With DFT-HSE06, we obtain for the (101) surface of BaFe2Si2 (I4/mmm) (11.4 Å film) a density of states within about 0.2 eV of the Fermi level of 0.311 states/eV per atom, a spin polarisation near the Fermi level of 39.43 % and a largest spin moment on one atom of 2.882 μB. With SG4, we obtain for Au₅Sc (P6̄2m) a density of states within about 0.2 eV of the Fermi level of 0.507 states/eV per atom. With DFT (LDA), we obtain for the (110) surface of RhZnSb (F-43m) (8.6 Å film) a density of states within about 0.2 eV of the Fermi level of 0.617 states/eV per atom. Calculations on the (112̄0) face of Pt₂YbB (P6₂22) (6.2 Å film) with DFT-HSE06 (remark: doubtful) yield a density of states within about 0.2 eV of the Fermi level of 0.285 states/eV per atom.